Simulation summary

MgGeTe3 (space group Pm) / PBEsol / mean distance from Mg to its 5 nearest neighbours 2.896 Å
La2Mg3Cd5 (space group Amm2) / PBEsol / mean distance from Mg to its 5 nearest neighbours 2.793 Å